1. isolated V⁰–Ru⁰ atom pair, lowest state found, impact parameter b = 0, vs. E_cm: scalar-relativistic CCSD(T) (remark: not checked against measurements; less sure, as one determinant describes the pair poorly) classical turning point at 10 eV 1.346 Å
2. copper replacing one tantalum atom 0.6 Å below the nitrogen-terminated (10-11) face of ε-phase TaN: rev-vdW-DF2 nearest-neighbor Cu–Ta distance 2.66 Å
3. 2H-MoS2 (P63/mmc) with 12.5% of the Mo atoms replaced by Zr (2.3×10²¹ cm⁻³), ordered uncharged dopants in a bulk layered crystal, r2SCAN+rVV10-optimized lattice of the undoped material, spin-orbit effects ignored: LAK on r2SCAN+rVV10 geometries (remark: not checked against measurements) E_VBM − E_F of the pure host at equal hole concentration with a homogeneous compensating background charge 0.898 eV
4. gaseous WH2Cl, name: chlorodihydridotungsten: binary-encounter-Bethe (BEB) theory on G0W0 levels//ωB97X-D3(BJ) (remark: not checked against measurements) Maxwell-averaged electron ionisation rate coefficient ⟨σv⟩ at T_e = 2 eV 4.6e-16 m³/s, Maxwell-averaged electron ionisation rate coefficient ⟨σv⟩ at T_e = 3 eV 3.3e-15 m³/s, Maxwell-averaged electron ionisation rate coefficient ⟨σv⟩ at T_e = 5 eV 1.9e-14 m³/s, Maxwell-averaged electron ionisation rate coefficient ⟨σv⟩ at T_e = 10 eV 8.7e-14 m³/s
5. diffusion of the pair of substitutional S and a vacancy on Al sites along the (101)[010] symmetric tilt grain boundary in θ-CuAl2: DFT (PBEsol) (remark: not checked against measurements; a lower structure of the clean boundary exists) E_seg relative to the same defect in bulk CuAl2 (negative = bound) -0.52 eV
6. the reaction Rh(EtCp)(cod)* → Rh(cyclo[CH2CH2CHCHCH2CHCHCH])(EtCp)* + H* on Rh(211) precovered with 1.1 (EtCp) per nm², 1.78 nm² cell, cod: 1,5-cyclooctadiene: harmonic transition-state theory on optB88-vdW//rev-vdW-DF2 (remark: the same calculation in rev-vdW-DF2 missed its lab check on clean surfaces' barriers; may be too fast, as any rise to the separated fragments isn't counted) log₁₀ of the reaction probability per gas-surface collision at 300 °C, without blocking by the layer 0.0
7. amorphous In-Ga mixed oxide with a molar In-to-Ga ratio of 1:2, O atom (neighbours Ga at 1.82 Å (which has 4 O), In at 2.13 Å (5 O), In at 2.15 Å (6 O)), defect-free, melt-quenched sample 2, broadened by 1 eV, energy scale aligned to the experimental peak of ZnO: r2SCAN with a full core hole (remark: not checked against measurements; a learned potential made the glass) O K-edge σ_abs at peak 1 of 3 1.31 Mb, X-ray absorption cross-section σ at the 2nd of 3 O K-edge peaks 0.85 Mb, O K-edge XANES intensity at the top of peak 3 of 3 (as a cross section) 0.43 Mb
8. low-cristobalite SiO2(101) (single-silanol coverage: 4.9 nm⁻²), band of the antisymmetric deformation of CH3 bonded to Si (6 modes per cell) at the reacting site before the step O-SiMe3* + BCl3 → O-BCl2* + SiMe3Cl (earlier: SiMe3(NMe2) binds at O-H and loses NMe2 as HNMe2), simulation cell of 1.6 nm²: rev-vdW-DF2 (remark: not checked against measurements) integrated IR absorption intensity per cell, polarised along the surface normal 9.5 km/mol
9. zincite (ZnO), bismuth-for-zinc substitution, spin state with total moment 1 μB for defect charge +2 and 0 μB for defect charge +1: DD-r2SCAN + one-dimensional multiphonon theory with HSE06 coupling (remark: other routes probably dominate; depends on where the coupling is taken; such values missed their lab check badly, and real capture can be far faster) hole capture cross-section σ_p at room temperature via direct multiphonon emission, defect charge q = +1 before capture 7.6e-20 cm²
10. wurtzite InN, vanadium-for-indium substitution, defect charge +2, conc. 1E20 cm-3, temp. 300 K, relaxation-time approx., w/o free-carrier scattering: HSE06 (partly with r2SCAN force constants) + T-matrix and Boltzmann transport (remark: the same calculation in r2SCAN missed its lab check on dopants that give free carriers; the defect's scattering is probably a little low; the change in the bonds probably reaches beyond the atoms calculated; from a small supercell, whose images affect the defect strongly) frequency at which the cumulative κ_L reaches 50% of its total 1.5 THz, phonon mean free path at 50% cumulative thermal conductivity 550 nm
11. ZnO (wurtzite), Ca content 16.7% of cation sites, zero stress, one Zn40Ca8O48 SQS supercell, best unconstrained minimum-energy path found for switching 48 f.u.: HSE06 on r2SCAN+rVV10 geometries theoretical E_gap (at the transition state) 3.03 eV
12. α-Al2O3, carbon–fluorine complex (C_O–F_O), charge +1, spin 1, about C1 symmetry, nucleus: Al with 4 O at 1.80 to 1.91 Å, 1 F at 1.97 Å and 1 C at 2.09 Å, 2.09 Å from the atom with the most spin: PBEsol on HSE06 geometries (remark: the ground state is unsure; the isotropic part lacks core polarization) ²⁷Al isotropic hyperfine coupling constant 46.4 MHz, ²⁷Al anisotropic hyperfine constant b (A∥ = a + 2b) 6.77 MHz